Q: What does DFT-PBEsol give for a neutral B antisite on the Ni site (12-fold site) in Ni6BSi2 in P31m, No. 157 (27-atom cell, from the pure elements)?
A: The formation energy is 1.52 eV.

Q: What does DFT-r2SCAN give for the (110) surface of Rh8Pt in I4/mmm (11.4 Å film)?
A: The D(E) averaged from about 0.2 eV below to about 0.2 eV above E_F is 1.455 states/eV per atom.

Q: What does DFT-HSE06 give for Zr2PdGa(110) surface in P4/mmm, No. 123 (4.3 Å film)?
A: The D(E) averaged from about 0.2 eV below to about 0.2 eV above E_F is 0.880 states/eV per atom.

Q: What does DFT (LDA) give for ScGaAl(001) surface in Pnma, No. 62 (7.9 Å film) (remark: doubtful: it includes the strain energy of another functional's geometry)?
A: The surface formation energy is 1.54 J m⁻².

Task: estimate the DFT-r2SCAN result for Y3AuZn2AlGa2 in Amm2, No. 38.
Answer: D(E) averaged from about 0.4 eV below to about 0.4 eV above E_F 0.428 states/eV per atom and mixing energy relative to Y3AuZn2Al3 and Y3AuZn2Ga3 in the P-62m structure -3.704 meV/atom

Q: What does DFT-PBEsol give for Ti replacing In in bismuth indate in Pnma, No. 62 (1 in 8) (remark: doubtful)?
A: The computed largest spacing between adjacent energy levels near the Fermi level is 2.482 eV.

Q: What does rVV10+SOC give for a neutral Mg vacancy defect (site 3 of 3) in Mg3S2Se in Cc, No. 9 (48-atom cell)?
A: The net magnetic moment of the simulation cell (spin only) is 1.981 Bohr magnetons, the largest local spin magnetic moment μ_spin is 0.378 Bohr magnetons and the maximum on-site orbital magnetic moment (absolute value) is 0.044 Bohr magnetons.

Task: estimate the MACE-MPA-0+D3(BJ) (machine-learned potential) result for Ga3PAs2(110) surface in Cmc2_1, No. 36 (11.6 Å film).
Answer: surface formation energy 0.82 J m⁻²

Q: What does DFT-PBEsol give for the (100) surface of RbCaSb in P4/nmm (13.3 Å film)?
A: The surface formation energy is 0.46 J m⁻².

Task: estimate the rVV10 result for TaMoWReSe8 in Pmm2 (remark: doubtful: the cells may be in different spin or electronic states, so their differences needn't come from the stated change).
Answer: D(E) averaged from about 0.4 eV below to about 0.4 eV above E_F 0.467 states/eV per atom, shear modulus (VRH average) 29.88 GPa and E_VRH 74.49 GPa

Q: What does r2SCAN+D4 give for CaMg3(10-10) surface in P6_3/mmc, No. 194 (11.7 Å film) (remark: doubtful: it includes the strain energy of another functional's geometry)?
A: The surface formation energy is 0.65 J m⁻².

Q: What does DFT-PBEsol give for a (100) film of PdAu4In (about 9 Å thick (on the ordered crystal's own axes), with Ag for the outermost Au)?
A: The WF is 4.40 eV.

Task: estimate the DFT-r2SCAN result for BaGdO2 in R-3m, No. 166.
Answer: formation energy per atom -3.00 eV atom⁻¹

Q: What does DFT-PBEsol give for ordered Ba0.125Sr0.125Ca0.75Se in Imm2, No. 44?
A: The mean atomic volume is 27.4 Å³/atom.

Task: estimate the DFT-HSE06 result for double perovskite MgLa2HfO6.
Answer: lattice constant a 5.645 Å, unit cell dimension b 5.769 Å, cell length c 9.820 Å and angle between the a and c axes of the conventional cell 124.8 degrees

Q: What does DFT-r2SCAN give for Co2NiPd11Sb2 in I4/mmm?
A: The net spin moment is 0.47 Bohr magnetons per atom.

Q: What does MACE-MPA-0 (machine-learned potential) give for Sc4PtNi3(11-20) surface in R-3m, No. 166 (4.5 Å film)?
A: The surface formation energy is 1.07 J m⁻².

Task: estimate the DFT (LDA) result for CrB-type niobium monoboride.
Answer: D(E) averaged from about 0.2 eV below to about 0.2 eV above E_F 0.253 states/eV per atom and average Fermi velocity 5.520 10⁵ m/s

Q: What does DFT-r2SCAN give for Ni6CoCu2In6 in R-3, No. 148?
A: The formation energy per atom is -0.06 eV atom⁻¹.

Task: estimate the DFT-HSE06 result for CsV2S2O in P4/mmm, No. 123.
Answer: largest local spin magnetic moment μ_spin 1.845 Bohr magnetons

Q: What does r2SCAN+D3(BJ) give for a neutral Zn vacancy defect in ordered Mg0.5Zn0.5O in P6_3mc, No. 186 (32-atom cell)?
A: The net magnetic moment of the simulation cell (spin only) is 2 Bohr magnetons and the largest local spin magnetic moment μ_spin is 0.479 Bohr magnetons.

Q: What does HISS give for the (110) surface of Sn5S6 in C2/m (11.8 Å film) (remark: doubtful: the cells may differ in a second way, such as a distortion that only some of them made, so their differences needn't come from the stated change)?
A: The EA is 4.09 eV.

Q: What does EV93 give for Tl2HfSe3(010) surface in P2_1/m, No. 11 (4.0 Å film)?
A: The ionization energy is 5.12 eV.

Task: estimate the rVV10 result for Ca replacing Zr in zirconium(IV) oxide in Pca2_1, No. 29 (12.5% Ca).
Answer: net magnetic moment of the simulation cell (spin only) 0.001 Bohr magnetons and largest local spin magnetic moment μ_spin 0.001 Bohr magnetons